Simulation summary

| Crystal | Symmetry | Functional | Result | experiment |
|---|---|---|---|---|
| Y2SbSe | Pmmn | r2SCAN+rVV10, quasi-harmonic to first order | mean linear thermal expansion at 300 K by r2SCAN 11.5 10⁻⁶/K; mean linear thermal expansion from 300 to 1000 K by r2SCAN 11.9 10⁻⁶/K; mean Grüneisen parameter at 300 K by r2SCAN 1.66; thermal pressure coefficient at 300 K by r2SCAN 2.50 MPa/K | - |
| CaZrNi2As2 | P-3m1 | r2SCAN, quasi-harmonic to first order | mean linear thermal expansion at 300 K by r2SCAN 11.0 10⁻⁶/K; mean linear thermal expansion from 300 to 1000 K by r2SCAN 11.6 10⁻⁶/K; mean Grüneisen parameter at 300 K by r2SCAN 1.49; thermal pressure coefficient at 300 K by r2SCAN 3.34 MPa/K | - |
| Sr3Ga3N5 | P-1 | r2SCAN, quasi-harmonic to first order | mean linear thermal expansion at 300 K by r2SCAN 8.4 10⁻⁶/K; mean linear thermal expansion from 300 to 1000 K by r2SCAN 9.7 10⁻⁶/K; mean Grüneisen parameter at 300 K by r2SCAN 1.15; thermal pressure coefficient at 300 K by r2SCAN 2.51 MPa/K | - |
| ZrTaN | P4/nmm | r2SCAN, quasi-harmonic to first order | mean linear thermal expansion at 300 K by r2SCAN 5.4 10⁻⁶/K; mean linear thermal expansion from 300 to 1000 K by r2SCAN 6.0 10⁻⁶/K; mean Grüneisen parameter at 300 K by r2SCAN 1.43; thermal pressure coefficient at 300 K by r2SCAN 3.52 MPa/K | - |
| titanium nitride | - | r2SCAN, quasi-harmonic to first order | mean linear thermal expansion at 300 K by r2SCAN 7.0 10⁻⁶/K; mean linear thermal expansion from 300 to 1000 K by r2SCAN 8.6 10⁻⁶/K; mean Grüneisen parameter at 300 K by r2SCAN 1.85; thermal pressure coefficient at 300 K by r2SCAN 6.02 MPa/K | linear thermal expansion coefficient 9.35 10⁻⁶/K (δ, 293 to 1273 K) |
| CuNiV4O12 | C2 | r2SCAN, quasi-harmonic to first order | mean linear thermal expansion at 300 K by r2SCAN 4.0 10⁻⁶/K; mean linear thermal expansion from 300 to 1000 K by r2SCAN 5.1 10⁻⁶/K; mean Grüneisen parameter at 300 K by r2SCAN 0.37; thermal pressure coefficient at 300 K by r2SCAN 0.85 MPa/K | - |
| monoclinic Cu₂ScO₄ | C2/c | r2SCAN, quasi-harmonic to first order | mean linear thermal expansion at 300 K by r2SCAN 8.0 10⁻⁶/K; mean linear thermal expansion from 300 to 1000 K by r2SCAN 9.5 10⁻⁶/K; mean Grüneisen parameter at 300 K by r2SCAN 1.36; thermal pressure coefficient at 300 K by r2SCAN 4.31 MPa/K | - |
| tetragonal Ba₃In₂O₆ | I4/mmm | r2SCAN, quasi-harmonic to first order | mean linear thermal expansion at 300 K by r2SCAN 13.0 10⁻⁶/K; mean linear thermal expansion from 300 to 1000 K by r2SCAN 14.0 10⁻⁶/K; mean Grüneisen parameter at 300 K by r2SCAN 1.83; thermal pressure coefficient at 300 K by r2SCAN 3.80 MPa/K | - |
| monoclinic Bi₂In₄S₉ | P2₁/m | r2SCAN+rVV10, quasi-harmonic to first order | mean linear thermal expansion at 300 K by r2SCAN 9.4 10⁻⁶/K; mean linear thermal expansion from 300 to 1000 K by r2SCAN 9.8 10⁻⁶/K; mean Grüneisen parameter at 300 K by r2SCAN 0.59; thermal pressure coefficient at 300 K by r2SCAN 0.96 MPa/K | - |
| rhombohedral ZrTaC₂ | R-3m | r2SCAN, quasi-harmonic to first order | mean linear thermal expansion at 300 K by r2SCAN 5.8 10⁻⁶/K; mean linear thermal expansion from 300 to 1000 K by r2SCAN 6.9 10⁻⁶/K; mean Grüneisen parameter at 300 K by r2SCAN 1.87; thermal pressure coefficient at 300 K by r2SCAN 4.87 MPa/K | - |
| rhombohedral Ti₄CN₃ | R-3m | r2SCAN, quasi-harmonic to first order | mean linear thermal expansion at 300 K by r2SCAN 7.0 10⁻⁶/K; mean linear thermal expansion from 300 to 1000 K by r2SCAN 8.6 10⁻⁶/K; mean Grüneisen parameter at 300 K by r2SCAN 1.87; thermal pressure coefficient at 300 K by r2SCAN 5.88 MPa/K | - |
| cubic Ni₃Cu | Pm-3m | r2SCAN, quasi-harmonic to first order | mean linear thermal expansion at 300 K by r2SCAN 12.1 10⁻⁶/K; mean linear thermal expansion from 300 to 1000 K by r2SCAN 13.1 10⁻⁶/K; mean Grüneisen parameter at 300 K by r2SCAN 1.99; thermal pressure coefficient at 300 K by r2SCAN 7.25 MPa/K | - |
| rhombohedral ordered Mg₀.₅Zn₀.₅SnO₃ | R3 | r2SCAN, quasi-harmonic to first order | mean linear thermal expansion at 300 K by r2SCAN 8.0 10⁻⁶/K; mean linear thermal expansion from 300 to 1000 K by r2SCAN 9.5 10⁻⁶/K; mean Grüneisen parameter at 300 K by r2SCAN 1.35; thermal pressure coefficient at 300 K by r2SCAN 3.76 MPa/K | - |
| tetragonal Sc₃MgRu₂ | P4/mmm | r2SCAN, quasi-harmonic to first order | mean linear thermal expansion at 300 K by r2SCAN 9.7 10⁻⁶/K; mean linear thermal expansion from 300 to 1000 K by r2SCAN 10.2 10⁻⁶/K; mean Grüneisen parameter at 300 K by r2SCAN 1.10; thermal pressure coefficient at 300 K by r2SCAN 2.27 MPa/K; thermal expansion along a at 300 K by r2SCAN 7.1 10⁻⁶/K; thermal expansion along b at 300 K by r2SCAN 7.1 10⁻⁶/K | - |
| orthorhombic Ta₃GaC | Cmcm | r2SCAN, quasi-harmonic to first order | mean linear thermal expansion at 300 K by r2SCAN 6.2 10⁻⁶/K; mean linear thermal expansion from 300 to 1000 K by r2SCAN 6.8 10⁻⁶/K; mean Grüneisen parameter at 300 K by r2SCAN 1.74; thermal pressure coefficient at 300 K by r2SCAN 4.27 MPa/K | - |
| monoclinic Ba₄Nb₂₅O₄₀ | P2/m | r2SCAN, quasi-harmonic to first order | mean linear thermal expansion at 300 K by r2SCAN 6.9 10⁻⁶/K; mean linear thermal expansion from 300 to 1000 K by r2SCAN 8.0 10⁻⁶/K; mean Grüneisen parameter at 300 K by r2SCAN 1.43; thermal pressure coefficient at 300 K by r2SCAN 3.67 MPa/K | - |